Simulation summary

DFT-PBEsol gives V3NbCo2 [P4/mmm] a bulk modulus of 192 GPa.
WC predicts that MgZrN2 [I4_1/amd] (remark: doubtful: it includes the strain energy of another functional's geometry) has an energy of formation of -1.52 eV/atom.
DFT (LDA) gives C12H11Cl3CoN6 [P-1] (at 2 GPa) a net moment of 0.09 μB/atom.
mBEEF predicts that GeP2O6F2 [P-3] has a mean electron mass of 0.79 m_e.